Simulation summary

Crystal & Symmetry & Functional & Result \\
\hline
Pt$_2$IrRuLa$_8$ & P2/m & r²SCAN & electrons per atom (filled shells, La 5d) 2.1; band centre from the Fermi level (filled shells, La 5d) -1.89 eV; electrons per atom (filled shells, La 4f) 0.2; band centre from the Fermi level (filled shells, La 4f) -2.21 eV; electrons per atom (filled shells, Ru 4d) 7.4; band centre from the Fermi level (filled shells, Ru 4d) -2.13 eV \\
TaScBa$_2$Se$_6$ & Fm$\bar{3}$m & HSE06 & theoretical band gap 0.46 eV \\
C$_4$H$_{10}$AuO$_2$PSe$_2$ & Iba2 & r2SCAN+rVV10 & electrons per atom (filled shells, Au 5d) 9.6; band centre from the valence band top (filled shells, Au 5d) -3.60 eV; electrons per atom (filled shells, H 1s) 0.7; band centre from the valence band top (filled shells, H 1s) -6.20 eV; electrons per atom (filled shells, C 2p) 3.0; band centre from the valence band top (filled shells, C 2p) -6.28 eV \\
UNa$_4$Se$_5$ & I4/m & r2SCAN+rVV10 & mean Bader charge (Na) 0.85 e; mean Bader charge (U) 2.01 e; mean Bader charge (Se) -1.08 e \\
K3LiPa2S6 & C2/m & r2SCAN+rVV10 & electron density of states mass 7.5 m_e; effective density of conduction states at 300 K 5.1e+20 per cm³; distance to the next conduction band of its spin 0.01 eV; hole density of states mass 29 m_e; effective density of valence states at 300 K 3.9e+21 per cm³; distance to the next valence band of its spin 2.40 eV \\
ScZnRbCl$_6$ & P$\bar{3}$1c & HSE06 & theoretical band gap 5.34 eV \\
C24H38N4NiO4P2S4 & P-1 & r2SCAN+rVV10 & volume 10.4 Å³ per atom \\
VO2 & Pnma & r2SCAN+U & hole mass (along b) 1.4 m_e; hole mass (along c) 2.9 m_e; hole mass (along a) 6.9 m_e \\